At the rev-vdW-DF2 level, H₂O* on dmpd-precovered Ru(101̄5) (1.2 dmpd/nm²) (1.69 nm² cell, dmpd: 2,4-dimethylpentadienyl) shows a shortest bond from adsorbate O to surface Ru of 2.27 Å and a O-H bond length within the adsorbate of 0.99 Å.